Simulation summary

rev-vdW-DF2 run on CH3C adsorbed on Al/Ni-terminated NiAl(110), surface cell area 0.94 nm² (remark: not checked against measurements) finished: average formation energy per adsorbate with respect to CH4 and H2 gases, 7.5 adsorbates/nm² = 2.23 eV, average formation energy per adsorbate with respect to CH4 and H2 gases, 8.5 adsorbates/nm² = 2.26 eV, average formation energy per adsorbate with respect to CH4 and H2 gases, 9.6 adsorbates/nm² = 2.56 eV
LC-ωPBE-D3(BJ)/SMD//B3LYP-D4 run on the aqueous cleavage of the Si-O bond of Si(OSi(OH)3)2F-OSi(OH)3 (a cluster model of SiO2) by acid hydrolysis with H3O⁺, 3 further explicit waters, etchant at 1 mol/L, associative path (remark: this method missed its lab check; in ωB97M-V/SMD it lies below a neighboring minimum, so is no barrier from that side; probably too high, as the hydronium must stay beside the bond) finished: ΔG of TS2 vs. separated reactants (H transfer, 25 °C) = 89.7 kJ/mol, ΔG‡ for Si-O cleavage with H transfer via TS3 measured from the separated reactants at 25 °C = 88.1 kJ/mol
HSE run on zinc(II) oxide (ZnO), migration of the Ca_Zn–V_Zn pair, path: the lowest for long-range travel within one plane, charge -2 (remark: not checked against measurements) finished: activation energy for migration = 1.23 eV
LAK on r²SCAN geometries run on amorphous 1:1:2 indium-gallium-zinc oxide, O atom (neighbours Zn at 1.94 Å (which has 5 O), Zn at 1.99 Å (4 O), Ga at 2.11 Å (6 O), In at 2.15 Å (5 O); 2.35 Å from the defect) with the most spin in its sphere at interstitial H (charge 0; as H on metal; nearest metals Zn at 1.7 Å, Zn at 1.7 Å, Ga at 2.7 Å, Zn at 3.1 Å and In at 3.2 Å) (remark: a learned potential made the glass; the structure isn't a minimum in HSE06; this form is never the stable one in HSE06) finished: isotropic ¹⁷O hyperfine constant a_iso = -51.0 MHz, principal ¹⁷O hyperfine coupling constant of smallest magnitude = -19.0 MHz, ¹⁷O hyperfine tensor eigenvalue of second-largest magnitude = -20.0 MHz, oxygen-17 principal hyperfine parameter A of largest magnitude = -114 MHz
HISS run on 4H-silicon carbide, Rh dopant on a Si site, h configuration on the Si sublattice, M(q = 0) = 1 μ_B, M(q = -1) = 2 μ_B (remark: from an extrapolated curve; such barriers missed their lab check, and real ones can be far lower) finished: classical activation energy for electron capture at charge 0, from the CC diagram = 0.62 eV
ωB97M-V/SMD//B3LYP-D4 with no outer waters and a literature proton hydration energy run on aqueous half-reaction [MoOCl(OH)3(H2O)]⁻ + e⁻ ⇌ [MoCl(OH)5]²⁻ (remark: this method missed its lab check; the method's mean absolute error on like measurements is 0.49 V) finished: standard reduction potential vs. SHE = -0.95 V
LAK on r²SCAN geometries run on rhombohedral InGaZnO4 (R3m) with F substituting for 2.78% of the O (1.4×10²¹ dopants per cm³), crystal with Ga and Zn in separate layers, periodic array of neutral dopants, site beside 1 Ga and 3 Zn, at the undoped r2SCAN lattice, site symmetry m, no spin-orbit coupling (remark: not checked against measurements; another form is close in energy, and other methods may prefer it) finished: electron Fermi energy (EF − Ec) from the unperturbed host band structure at the same carrier concentration = 1.309 eV, DOS at the Fermi level in the rigid-band approximation (undoped host, same electron density) = 2.1e+21 per eV per cm³
harmonic transition-state theory on r²SCAN+rVV10//rev-vdW-DF2 run on reaction Ru(CH2CHCHCH2)(PhEt)* → Ru(CH2CHCHCH)(PhEt)* + H* on Ru(0001) precovered with 3.8 NH per nm², 1.59 nm² cell, PhEt: ethylbenzene (remark: the same calculation in rev-vdW-DF2 missed its lab check on clean surfaces' barriers; may be too fast, as any rise to the separated fragments isn't counted) finished: log10 of the forward rate coefficient in s⁻¹ at 200 °C = 11.3, log10 of the forward rate coefficient in s⁻¹ at 300 °C = 11.6, log10 of the forward rate coefficient in s⁻¹ at 400 °C = 11.8, log10(sr) at 300 °C, with sr the reactive sticking coefficient without blocking by the layer = 0.0